DFT-PBEsol run on tetragonal Nb3Zn2In (space group P4/mmm) finished: average volume per atom = 17 Å^3/atom
DFT (r2SCAN) run on trigonal Na2LiIrBr6 (space group P-3m1) finished: average volume per atom = 30 Å^3/atom
DFT (r2SCAN) run on tetragonal CaMgIn (space group P4/nmm), under 4 GPa pressure finished: average volume per atom = 25 Å^3/atom
DFT (r2SCAN) run on trigonal SrMg2AsSb (space group P3m1) finished: average volume per atom = 28 Å^3/atom